First-principles data

HSE06-D3(BJ)//r²SCAN+rVV10 run on amorphous Al2O3 with no terminating surface groups, reaction HfCl4 → HfCl3* + Cl* (dissociative adsorption), cell area 1.11 nm² (remark: one patch of a glass that a learned potential made) finished: calculated pre-reaction bandgap of the thin slab with surface states included = 5.36 eV, ε_HOMO of the starting slab relative to the vacuum level = -8.05 eV, lowest unoccupied energy level of the starting slab with respect to vacuum = -2.69 eV, calculated HOMO–LUMO gap of the thin slab at the TS (including surface states) = 5.55 eV, calculated final-state thin-slab band gap (products adsorbed, surface states included) = 5.55 eV
DD-r²SCAN run on wurtzite GaN [P63mc], Cd on Ga's site next to a vacancy of N, net spin 1 μB at charge +1 and 0 μB at charge 0 (remark: one charge is never the lowest (negative U)) finished: (+/0) defect level above the top of the valence band = 0.85 eV, (+/0) defect level below the bottom of the conduction band = 2.84 eV
DFT-r2SCAN run on VN (vanadium nitride) [P-6m2], copper substituting for vanadium (Cu_V) (remark: not checked against measurements) finished: solution energy of Cu relative to bulk Cu and bulk V = 4.81 eV
DFT-HSE06 run on stack of orthorhombic Hf0.5Zr0.5O2 between TiN(111) electrodes, interface index 2 (remark: one small model of the interface; run without spin; this method failed its lab check) finished: metal/oxide electron barrier height = 0.77 eV